DFT results

Q: What does r2SCAN give for hexagonal MgPtIn (space group P6_3/mmc, #194)?
A: The relative energy of the half-Heusler phase is -57 meV/atom.

Task: estimate the r2SCAN result for orthorhombic CaMnHf2Se6 (space group P2_12_12_1, #19).
Answer: density 6.26 g/cm3, energy relative to competing phases 61 meV/atom and atomization energy per atom 4.84 eV atom⁻¹

Q: What does r2SCAN+rVV10 give for monoclinic Al5Sb4P (space group C2, #5)?
A: The density is 3.99 g/cm3, the energy relative to competing phases is 27 meV/atom and the atomization energy per atom is 3.65 eV atom⁻¹.

Task: estimate the r2SCAN+rVV10 result for triclinic Au5SbS4 (space group P-1, #2).
Answer: heat of formation -0.06 eV atom⁻¹